Calculations on La on Si's site near the interface of SiO2 on Si3N4 (1.8 Å into the amorphous SiO2 from interface 2, at a site bonded to 1 N + 3 O) with DFT-r2SCAN (remark: one site in one model; shallow levels aren't counted) yield a q for E_VBM ≤ EF ≤ E_CBM in a-Si3N4 of -1 e.